Computed values

Formula & Space group & Case & Functional & Remark & DOS within ~0.2 eV of E$_F$ [states/eV per atom] \\
\hline
Li4Mg & C2/m & - & PBEsol & - & 0.502 \\
NbSi3C4 & R3m & - & r2SCAN & - & 0.347 \\
Ga$_3$Sn intermetallic & - & (010)-cut slab, about 8 Å thick (on the ordered crystal's own axes), with Pb for the outermost Sn & PBE & - & 0.253 \\
hexagonal Re$_3$Ni intermetallic & P6$_3$/mmc & - & PBE & - & 0.412 \\
CaSb2 & Cmcm & (100) surface, 6.8 Å film & PBEsol & - & 0.518 \\
trigonal lithium tantalum sulfide LiTa$_2$S$_4$ & P$\bar{3}$m1 & free-standing 2D crystal, 1 layer & LDA (VWN) & - & 0.367 \\
(1 0 0)-oriented orthorhombic scandium cobalt carbide Sc$_3$CoC$_4$ surface & Immm & 8.5 Å film & PBEsol & - & 0.592 \\
(11$\bar{2}$0)-oriented trigonal Sn$_3$CGe$_2$ surface & P3m1 & 6.1 Å film & LDA & doubtful & 0.248 \\